BiHg6Ag2SbO12 (R-3, rhombohedral) by WC (remark: doubtful: it includes the strain energy of another functional's geometry) → mixing energy relative to AgHg3SbO6 and AgHg3BiO6 in the R-3c structure 1.969 meV atom⁻¹